Simulation summary

bare Pt(111) slab, surface Pt atom (bonded to 9 Pt, and to C of the adsorbate; 0.2 Å above the adsorbate-free surface's top heavy atom; Pt-Pt 2.77 to 2.91 Å, Pt-adsorbate C 1.84 Å) beside reacted Mo(CO)6 (split into C5MoO5 (on Pt) and CO (on Pt)), coverage 0.94 per nm² | r2SCAN ΔSCF on r2SCAN+rVV10 geometries (remark: its lab check passed, but had no case like this; other products may be lower) | BE(Pt 4f7/2) relative to the Fermi edge with single-line experimental calibration: 72.33 eV | ΔBE(Pt 4f7/2) vs. the substrate peak: 1.27 eV | initial-state contribution to the Pt 4f7/2 core-level shift relative to the substrate peak: 0.85 eV | relaxation contribution to the Pt 4f7/2 chemical shift with respect to the substrate peak: 0.42 eV
bare rhodium (111) substrate, band of the C-C stretch of CH bonded to two C and Rh (mixed with the bend of CH bonded to two C and Rh; the highest in wavenumber of 3 such; 2 modes per cell) at the reacting site after the step RuCp2 → Ru(C5H5)* + C5H5*, 1.0 nm² cell | r2SCAN+rVV10 (remark: such values missed their lab check in r2SCAN+rVV10; the product may have lower forms) | mean harmonic wavenumber weighted by IR intensity: 1301 1/cm | harmonic frequency with H replaced by D: 1245 1/cm
hexagonal La<sub>2</sub>O<sub>3</sub>, Ge<sub>La</sub>-Hf<sub>La</sub> associate, charge +2, atom: Ge with 4 O at 1.76 to 1.81 Å, part of the defect | PBEsol ΔSCF on r2SCAN geometries (remark: such values missed their lab check) | Ge 2p core-level binding energy shift relative to substitutional Ge on the La site in charge state +1: 0.03 eV
o-HfO<sub>2</sub> (space group Pca2<sub>1</sub>), point defect Fe<sub>Hf</sub> | r2SCAN (remark: this charge state isn't settled) | nearest-neighbour Fe–O distance, charge state +1: 1.77 Å | off-centre displacement of the Fe atom at charge +1: 0.32 Å | nearest-neighbour Fe–O distance, charge state -2: 2.05 Å | off-centre displacement of the Fe atom at charge -2: 0.16 Å | nearest-neighbour Fe–O distance, charge state -3: 2.01 Å | off-centre displacement of the Fe atom at charge -3: 0.73 Å
(2×1)-reconstructed Si(100) surface with each dimer atom capped by one F, Cl atom (bonded to Al; Cl-Al 2.12 Å; one of 2 alike) of intact adsorbed AlCl3, coverage 0.85 per nm² | r2SCAN ΔSCF on r2SCAN+rVV10 geometries (remark: its lab check passed, but had no case like this; at best metastable, as a reacted form is lower) | BE(Cl 2p3/2) relative to E<sub>vac</sub> of the surface prior to adsorption (single-line experimental calibration): 204.95 eV
α-quartz SiO2(0001) with 9.7 geminal silanols per nm², reaction O-H* + SiH3(NiPr2) → O-SiH3* + HNiPr2 (first ligand exchange), 1.44 nm² cell | ωB97M-V//r2SCAN+rVV10 (remark: r2SCAN+rVV10 missed its lab check on barriers; the saddle covers only part of the step) | activation energy with respect to the adsorbed reactant: 0.23 eV | saddle-point energy relative to the separated reactants: -0.43 eV | reverse activation barrier measured from the adsorbed final state: 0.59 eV | max(E<sub>j</sub> − E<sub>i</sub>) over all states i and later states j of the reaction path, including the desorbed state: 0.42 eV
P21/c HfO<sub>2</sub> with 6.25% of the cations replaced by Ba, charge-balanced by O vacancies at 3.12% site concentration, clamped to the polar phase's (111) plane at 0% biaxial strain, in its own lowest orientation, one quasi-random Hf30Ba2O62 cell | r2SCAN (remark: not checked against measurements; the monoclinic phase is strongly distorted) | minimum pseudocubic lattice parameter: 5.089 Å | intermediate pseudo-cubic cell parameter: 5.198 Å | longest pseudocubic lattice constant: 5.419 Å
amorphous 3:1:1 indium-gallium-zinc oxide, Zn atom (bonded to 3 O; 3.36 Å from the defect) at an O vacancy holding one H (charge -1; as H on metal; the missing O was bonded to 2 In and 2 Zn; nearest metals Zn at 1.7 Å, In at 2.2 Å, Zn at 2.3 Å, In at 2.6 Å and Zn at 3.7 Å) | LAK on r2SCAN geometries (remark: such values missed their lab check; a learned potential made the glass; it may ionize in a larger cell; metals trap two of the electrons, and in HSE06 such forms are almost never as stable as charge +1) | ⁶⁷Zn C_Q: 47.0 MHz